| Compound | Case | Method | Remark | Result |
|---|---|---|---|---|
| Ge | C_i center, at the measured lattice, charge +1, spin 1/2, about C2v symmetry, nucleus: Ge with 1 C at 1.95 Å and 3 Ge at 2.43 to 2.55 Å, 1.95 Å from the atom with the most spin, mean of 2 alike | PBEsol on HSE06 geometries | - | net unpaired spin inside the atomic Voronoi polyhedron 0.007 electrons |
| α-cristobalite SiO2(101) with 4.9 single silanols per nm² | V atom (in C3H7O2V; bonded to 2 O, and to 2 O of the surface) of the adsorbed product of the step O-VO(OiPr)2* + H → O-VO(OiPr)* + iPrOH (earlier: VO(OiPr)3 binds at O-H and loses OiPr as iPrOH), coverage 0.61 per nm² | r2SCAN ΔSCF on r2SCAN+rVV10 geometries | its lab check passed, but had no case like this; its calibration, in a metal, may not carry over; the product may have lower forms; about the mean of a spin-split line; less sure for a transition metal in a compound | BE(V 2p3/2) relative to E_vac of the surface prior to adsorption (single-line experimental calibration) 521.48 eV |